* Sr2NiSi (R3m): r²SCAN modulus of elasticity in shear 10 GPa, elastic modulus (E) 26 GPa
* Al1 Ru5 Sc2 Si2 (P4/mbm, No. 127), (001) surface, slab: large: r²SCAN E_ads of H₂O (r2SCAN) -1.00 eV, E_ads of NH₃ (r2SCAN) -1.55 eV, r²SCAN relative adsorption energy ΔΔE_ads(H₂O − NH₃) 0.541 eV
* Ba2 O9 Ta5 (P4/mmm, No. 123), (001) surface: r²SCAN (remark: on the Ba side of (001), C next to Ba and Ta, H to Ta) r²SCAN co-adsorption energy of adjacent CH₄ fragments -1.72 eV
* Al3 Fe2 Si1 (Fd3̄m, No. 227): r²SCAN modulus of elasticity in shear 95 GPa, elastic modulus (E) 231 GPa
* Cu10 Hg3 S20 Sn5 Zn2 (C2, No. 5): HSE calculated density 5.14 g/cc, energy relative to competing phases 2 meV/atom
* Ba4 Cu1 O12 W2 Y1 (P4/mmm, No. 123): r²SCAN surface V_O formation energy 3.49 eV
* Fe1 Ga1 Li2 O4 (Pc, No. 7), (010) surface: the study of adsorption in HSE06 (starting from r²SCAN's structures) HSE06 ΔE_ads(O) 3.76 eV
* Ca1 N6 Ti4 (Cmcm, No. 63): r²SCANh formation energy -1.71 eV/atom